Calculated properties

PET-MAD-S 1.6 (machine-learned potential) predicts that CsRbCa2Sb2 (P4mm) has an elastic constant C44 of 7.49 GPa, a Poisson's ratio νH in the Hill approximation of 0.255, a longitudinal sound velocity vl (polycrystalline) of 3.017 km/s, a shear sound speed (polycrystalline) of 1.731 km/s and a θD from the mean sound velocity of 164.4 K.
AM05 predicts that RhBaO6I (P312) has a harmonic average of the effective mass of holes over crystal directions of 4.086 m_0.
LDA gives ordered In0.5Ga0.5SeI (Cm) (+1.5% biaxial strain parallel to (010), zero out-of-plane strain) a calculated electronic band gap of 1.0 eV.
r2SCAN gives In3Zn3Co3Zr2Hf (Imm2) (under biaxial strain of +1% in the (001) plane) a unit-cell parameter a of 4.541 Å, a lattice parameter b of 13.62 Å, a c of 6.262 Å, a density of 9.249 g cm⁻³, an average nearest-neighbour interatomic distance of 2.741 Å and a minimum first-shell distance around Hf of 2.726 Å.
r2SCAN predicts that ZrPtGe2 (zirconium platinum germanide) (P4/nmm) has a V/N of 17 Å3/atom.
PBEsol gives VPt5 intermetallic (Cmmm) a longitudinal sound velocity vl (polycrystalline) of 4.667 km/s, a shear sound speed (polycrystalline) of 2.350 km/s and a θD from the mean sound velocity of 320.9 K.
r2SCAN predicts that Hf4Pt3NiGe4 (hafnium platinum nickel germanide) (R3m) has a ΔEf of -1.0 eV per atom.
r2SCAN+D3(BJ)-ATM gives ZnAl2O4 (zinc aluminum oxide) (Cmcm) a harmonic average of the effective mass of holes over crystal directions of 1.444 m_0.
PBEsol+DMFT gives PdAuO2 (palladium gold oxide) (C2/m) a calculated electronic band gap of 0.0 eV.
HSE06 predicts that In5Ga2P7 (indium gallium phosphide) (I-4m2) has a ΔEf of -0.4 eV per atom.
SCAN+rVV10 gives WC-type MoN (sheared by +0.75% between the [1-100] and [11-20] axes) a density of states within about 0.2 eV of the Fermi energy of 0.522 states/eV per atom, an average electron speed at the Fermi level of 6.611 10⁵ m/s, a strain-induced change in total energy of 0.460 meV/atom and a τ_shear of 1.748 GPa.
SevenNet-0 (machine-learned potential) gives Li2Ca2SeTeF2 (P4mm) a ΔEf of -2.3 eV per atom.
r2SCAN predicts that HgLi2SiSe3Te (Cm) has a CBM effective mass of 0.18 m_0.
MACE-MPA-0 (machine-learned potential) predicts that BiCaO2I (I4mm) (remark: without LO-TO splitting) has a highest phonon wavenumber at q = 0 (without LO–TO splitting) of 435 1/cm.
SG4 gives ordered In0.4Ga0.6As0.8Sb0.2 (R3m) (under biaxial strain of -2% in the (0001) plane) a strain-induced change in total energy of 8.133 meV/atom and a ⟨σ∥⟩ (tension positive) of -2.437 GPa.
PBEsol gives ZnMgCs2STe2 (Cm) a calculated electronic band gap of 2.1 eV.